Computed values

1. Na3GaTe4 [I-42m]: PET-OMat-S (machine-learned potential) (remark: doubtful: it relaxed to a cell whose proportions differ from the given one's by over 8%; without LO-TO splitting) highest phonon wavenumber at q = 0 (without LO–TO splitting) 202 cm^-1
2. trigonal ZnSnTe₂ [P3m1, #156]: rev-vdW-DF2 (remark: without LO-TO splitting) highest phonon wavenumber at q = 0 (without LO–TO splitting) 202 cm^-1
3. hexagonal TiW₃Se₈ [P-6m2, #187]: GFN1-xTB (tight binding) (remark: without LO-TO splitting) highest phonon wavenumber at q = 0 (without LO–TO splitting) 307 cm^-1
4. triclinic Ag₃CuC₄N₄S₄ [P1, #1]: PET-OMAD-S (machine-learned potential) (remark: without LO-TO splitting) highest phonon wavenumber at q = 0 (without LO–TO splitting) 2148 cm^-1
5. tetragonal Ni₆PdFe [P4/mmm, #123]: PBEsol (remark: without LO-TO splitting) highest phonon wavenumber at q = 0 (without LO–TO splitting) 285 cm^-1
6. tetragonal BiZn₂I [P4/mmm, #123]: PET-OMat-S (machine-learned potential) (remark: without LO-TO splitting) highest phonon wavenumber at q = 0 (without LO–TO splitting) 104 cm^-1
7. CdCu3S3Se [Pmm2]: PET-OMAD-S (machine-learned potential) (remark: without LO-TO splitting) highest phonon wavenumber at q = 0 (without LO–TO splitting) 338 cm^-1
8. cubic Ba₂NaO₆At [Fm-3m, #225]: PET-MAD-S 1.6 (machine-learned potential) (remark: without LO-TO splitting) highest phonon wavenumber at q = 0 (without LO–TO splitting) 674 cm^-1